Simulation summary

optB88-vdW//rev-vdW-DF2 run on the reaction CoH(PF3)* → Co(PF3)* + H* on Al/Co-terminated CoAl(110) (remark: this method puts whole depositions too far uphill; a ligand is bound by another atom than usual; the program warned about an electronic state) finished: energy change of the surface reaction, each species adsorbed on its own = -0.08 eV
optB88-vdW//rev-vdW-DF2 run on loss of one F atom from adsorbed Al(CH3)3F to the Mo(321) surface, leaving Al(CH3)3* and F* (remark: this method puts whole depositions too far uphill; a bond is so stretched that an adsorbate may be little more than its pieces) finished: energy change of the surface reaction, each species adsorbed on its own = -0.77 eV